Calculated properties

Compound, Space group, System, Functional, Remark, Result
MgLaCuZn, F-43m, -, r²SCAN+SOC, -, average DOS within approximately ±0.4 eV of the Fermi level 0.526 states/eV per atom
Hf3ZrS7Te, P3m1, "Y substituting for Zr, 1 in 4", HSE06+D3(BJ), -, average DOS within approximately ±0.4 eV of the Fermi level 0.067 states/eV per atom
Ti₂TaMoCo₈, Pmm2, -, LDA, -, average DOS within approximately ±0.4 eV of the Fermi level 1.522 states/eV per atom; largest single-site spin moment (m_max) 0.001 Bohr magnetons
Ni2GeO4, Fd-3m, "Sn substituting for Ni, 6.25% Sn", r2SCAN, "doubtful: the moment doesn't fit the electron count, so bands are partly filled on this k-mesh", total spin moment ms of the cell 28.52 Bohr magnetons; largest single-site spin moment (m_max) 1.653 Bohr magnetons